DFT results

1. gaseous GeH3(CF3)⁻, doublet, anion of: (trifluoromethyl)germane: ωB97X-D3(BJ) (remark: the ion is at best metastable) largest ∠H–Ge–H 103 deg
2. zinc-blende GaP (F-43m, No. 216), point defect V_P, charge 0, spin 1/2, about Cs symmetry, nucleus: Ga with 3 P at 2.39 to 2.49 Å, 3.59 Å from the atom with the most spin: hybrid DFT (HSE06) (remark: this charge is never the stable one) local spin population from Voronoi analysis 0.067 electrons, Ns↑ − Ns↓ in the atom's PAW sphere 0.018 electrons, p-orbital spin population in the atom's PAW sphere 0.023 electrons, d-projected spin magnetization within the atom's PAW sphere 0.009 electrons
3. otherwise clean silicon(001)-2×1 with one arsenic atom in the nearest like top site not bonded to the site, reaction Cl* + H* → HCl(g) (recombinative desorption) at neighbouring atoms of two dimers in one row (Si-Cl and Si-H), A = 2.36 nm² per surface cell: r²SCAN+rVV10 zero-point energy correction to the reaction energy to the separated products -0.08 eV
4. In-terminated InP(001) capped with HfO₂, O atom (bonded to 1 Hf at 1.98 Å and 2 In at 2.10 to 2.21 Å; 0.4 Å into the InP from the interface) in a stack: PBEsol ΔSCF on HSE06 geometries (remark: atoms' shifts narrowly missed their lab check; one small model of the interface; includes this model's interface dipole) O 1s CLS vs. mean BE inside a-HfO₂ -0.43 eV, initial-state shift ΔEB of the O 1s level relative to its mean in the interior of the amorphous HfO₂ -0.04 eV, total minus initial-state O 1s core-level shift (both relative to the mean line inside the amorphous HfO₂) -0.39 eV
5. intermetallic CuAl₂ (I4/mcm, No. 140), isolated [110] wire in vacuum, 0.8 nm in diameter,, 30 atoms/cell, cell formula Al₂₀Cu₁₀: DFT (r2SCAN) bond deficit of the ideal cut normalised to the bulk bond count (r_cut = 3.06 Å) 30 %, proportion of under-coordinated atoms in the unrelaxed, as-cut geometry 83 %
6. two-atom system of uncharged Fe and In in free space, pair energy minus the sum of the isolated-atom energies, lowest state found: scalar-relativistic MP2 (remark: not checked against measurements; less sure, as one determinant describes the pair poorly; far from CCSD(T), as second order isn't enough) energy relative to the separated atoms at R = 1.4 Å 24.91 eV
7. RuO₄ on TiN(111) capped by 1 ML O in the N lattice sites of the next layer, associative (non-dissociative) adsorption at 1.08 nm⁻²: r²SCAN+rVV10 (remark: an idealized termination; a bond of the surface opens) adsorbate net charge from Bader analysis -1.35 e, change in surface work function due to the adsorbate 0.32 eV, modulus of the adsorbate's Hirshfeld-projected spin magnetic moment 0.74 μB
8. perovskite SrTiO3 with 1 Zr for Ti in 4 formula units, (001) film clamped to the lattice of SrRuO3, space group P4, pseudocubic axes a ≤ b: r²SCAN+rVV10 (remark: not checked against measurements; functionals give different space groups; for one orientation of the dopants; omits the quantum motion that keeps real SrTiO3 non-polar; includes local shifts around the defects) mean Ti polar displacement ⟨ua⟩ 0.000 Å, average polar displacement of Ti along b 0.000 Å, site-averaged Ti polar displacement δc 0.094 Å
9. rock-salt MgO, point defect Bi_Mg: DFT (r2SCAN) (remark: this charge state isn't settled) closest bismuth–oxygen distance, charge state -1 2.39 Å, off-centre displacement of the Bi atom at charge -1 0.01 Å
10. bare Cu(111) slab, reaction HfCp(NMe2)3 → Hf(C5H5)(NMe2)2* + NMe2* (HfCp(NMe2)3 = (cyclopentadienyl)tris(dimethylamido)hafnium) at a full inhibitor layer of trichloro(propyl)silane (bound by Si(nPr)Cl3 → SiC3H7Cl2* + Cl*; 2.0 per nm²), A = 1.48 nm² per cell: optB88-vdW//r²SCAN+rVV10 (remark: not checked against measurements; an unconfirmed saddle; the inhibitors move aside, over an unknown barrier) apparent activation energy relative to the separated reactants 0.46 eV, Ea from the adsorbed state 1.52 eV, transition-state energy difference between the inhibited and uninhibited surfaces (inhibited − uninhibited, each at its best site) 0.86 eV
11. amorphous InGaZnO₄ generated with a cooling rate of 3 K/ps, O atom (bonded to 2 In, 1 Ga and 1 Zn; to 2 In and 1 Ga without the defect; 2.52 Å from the defect) at interstitial H (charge -1; as a hydroxyl; nearest metals Zn at 2.5 Å, Ga at 2.7 Å, Ga at 2.8 Å, Zn at 2.8 Å and In at 2.9 Å): DFT (r2SCAN) (remark: not checked against measurements; a learned potential made the glass; metals trap two of the electrons, and in HSE06 such forms are almost never as stable as charge +1; without the cell's charged background, about 0.2 eV higher per unit of positive charge; with the core hole its sign may differ) initial-state contribution to the O 1s binding energy shift from the average over O atoms in the defect-free film -0.53 eV, O 1s binding energy shift in the initial-state approximation, relative to the same atom without the defect -0.07 eV
12. aqueous cleavage of the Si-B bond of Si(OH)3-BH3⁻ (a cluster model of boron-doped silicon) by HF2⁻, 3 extra explicit H2O, [etchant] = 1 M, direct route, no adduct: ωB97M-V/SMD//B3LYP-D4 (remark: this method missed its lab check; the change with temperature is unreliable; continuum solvation is poor at so high a charge) Gibbs free energy barrier at 80 °C (largest rise from the reactants or any preceding minimum) 117.6 kJ/mol, lg(k/s⁻¹) per bond from Eyring theory at 80 °C and c(etchant) = 1 mol/L -4.5